Calculated properties

When a vacuum-separated HfO₂ (100) slab containing 8 cation planes and constructed from the tetragonal structure (space group P42/nmc) (1 oxygen per 37 Å² of each face exchanged for 2 chlorine apiece, indices for lattice parameters 3.6, 3.6 and 5.2 Å) is calculated with r2SCAN+rVV10 (remark: not checked against measurements; it may have no barrier to the lower form; only metastable), the surface stress along the 5.16 Å cell edge (tensile positive) is 0.28 N/m, the in-plane surface stress normal to the 5.16 Å lattice vector (positive = tensile) is 2.51 N/m and the magnitude of the surface stress f_xy (x along the 5.16 Å cell edge) is 0.36 N/m.